Compound	Symmetry	Case	Method	Remark	Result
CdMoF6	R-3	(0001)-plane biaxial strain: -1.6%	HSE	doubtful: it relaxed to a cell whose proportions differ from the given one's by over 8%	largest atomic spin magnetic moment 1.288 μB; strain energy 0.367 meV atom⁻¹; ⟨σ∥⟩ (tension positive) -0.207 GPa
YTi2S4I	P4/mmm	-3% biaxial strain in the (001) plane, other dimensions held	GGA-PBEsol	-	density of electronic states g(E) within roughly 0.2 eV on either side of the Fermi level 0.463 states/eV per atom; strain energy 36.43 meV atom⁻¹; ⟨σ∥⟩ (tension positive) -8.326 GPa
calcium dicarbide	I4/mmm	(110)-plane biaxial strain: -3.6%	GGA-PBEsol	-	theoretical minimum vertical band gap 1.961 eV
Ta2Pb	I4/mmm	-	PET-OMat-S (machine-learned potential)	-	mean atomic volume 20.2 Å³/atom